First-principles data

- AcN (space group P63mc), donors: 5, acceptors: 5, bias: 0.97: Kwant, on bands from HSE06 with spin-orbit coupling (remark: for an indirect gap, without phonons) reverse tunneling current at VR = 0.97 V -2.76 log₁₀ of A/cm²